Hf2N2O [P1]
functional: r²SCAN+rVV10
bulk modulus K: 231 GPa

AuNb3 [Pm-3n]
functional: r2SCAN meta-GGA
bulk modulus K: 192 GPa

GeMg8Te12Zn3 [P1]
functional: r²SCAN+rVV10
bulk modulus K: 40 GPa

K2Pb2Te3 [C2/c]
functional: r²SCAN+rVV10
bulk modulus K: 23 GPa

Co24Fe7Nb [Pm-3m]
functional: r2SCAN meta-GGA
bulk modulus K: 203 GPa

triclinic NbS3
functional: r²SCAN+D4
bulk modulus K: 43 GPa

BeInLa3S7 [P63]
functional: r2SCAN meta-GGA
bulk modulus K: 54 GPa

LiNdO4Ti [P4/nmm]
functional: r2SCAN meta-GGA
bulk modulus K: 135 GPa

α-B6O
functional: r²SCAN+rVV10
bulk modulus K: 238 GPa
observed: bulk modulus = 181 GPa

G-phase Al12Mn
functional: r2SCAN meta-GGA
bulk modulus K: 82 GPa

Bi2Ge3Se6 [R3m]
functional: r²SCAN+rVV10
bulk modulus K: 32 GPa

orthorhombic perovskite CaCrO3
functional: r²SCAN+U+rVV10
bulk modulus K: 199 GPa
observed: bulk modulus = 189 GPa (perovskite, 298 K, high-pressure x-ray diffraction)

CuGe3Nd2 [Fmmm]
functional: r2SCAN meta-GGA
bulk modulus K: 90 GPa

Si4Ti5 [Pnma]
functional: r2SCAN meta-GGA
bulk modulus K: 150 GPa

TlSc4Se3 [Cmmm]
functional: r2SCAN meta-GGA
bulk modulus K: 77 GPa

BCaNi4 [P6/mmm]
functional: r2SCAN meta-GGA
bulk modulus K: 151 GPa

Zr3Ti2Ge3 [P63/mcm]
functional: r2SCAN meta-GGA
bulk modulus K: 134 GPa

Cd8Hg3NbSe12 [P1]
functional: r²SCAN+rVV10
bulk modulus K: 52 GPa

CuPt-ordered AlAs2Ga [R3m]
functional: r2SCAN meta-GGA
bulk modulus K: 74 GPa

Zn3BeTe4 [P-43m]
functional: r2SCAN meta-GGA
bulk modulus K: 52 GPa

RaNb8O14 [Pbam]
functional: r2SCAN meta-GGA
bulk modulus K: 191 GPa

CrO3Sc [Pnma]
functional: r²SCAN+U
bulk modulus K: 217 GPa

GaPt2Si2 [P63/mmc]
functional: r2SCAN meta-GGA
bulk modulus K: 165 GPa

BaI6Sr2 [C2/c]
functional: r²SCAN+rVV10
bulk modulus K: 18 GPa